As measured, Li2WO4 (R-3) has an optical gap of 3.5 eV (indirect-transition Tauc fit, Kubelka-Munk Tauc plot). Li2WO4 (space group P21/c) was studied in HSE06 hybrid DFT, where its computed band gap equals 6.86 eV.
RbAcS2 (space group P63/mmc) was studied in HSE06 hybrid DFT, where its computed band gap equals 3.81 eV.
Sr3Ir2O9 (space group C2) was studied in r2SCAN+rVV10, where its computed band gap equals 0.66 eV.
As measured, Si (diamond structure, Fd-3m) has a band gap of 1.12 eV. Within DFT (PBE), R8 Si is found to have a computed band gap of 0.00 eV.
RbPaSe3 (space group R-3m) was studied in HSE06 hybrid DFT, where its computed band gap equals 1.38 eV.
NaBaSb (space group P-62m) was studied in HSE06 hybrid DFT, where its computed band gap equals 1.37 eV.
PbGe2O6 (space group P-31m) was studied in r2SCANh, where its computed band gap equals 1.61 eV.
Ir3Te6I2 (space group R-3) was studied in r2SCAN meta-GGA, where its computed band gap equals 0.00 eV.
When K0.5Bi0.5TiO3 (alloy, P4mm) is measured, the optical gap is 3.01 eV (ceramic, direct, (αhν)^2 plot, UV-visible Tauc plot). KBiTi2O6 (space group Pmma) was studied in HSE06 hybrid DFT, where its computed band gap equals 4.32 eV.
Within DD-r2SCANH, Mg(ClO4)2·2H2O (space group C2/m) is found to have a computed band gap of 10.81 eV.
Cs2CuInCl6 (space group Cmcm) was studied in r2SCAN+rVV10, where its computed band gap equals 0.00 eV.
Experiment gives As (amorphous) a band gap of 1.18 eV (300 K). Within r2SCAN meta-GGA, As (space group Pmma) is found to have a computed band gap of 0.27 eV.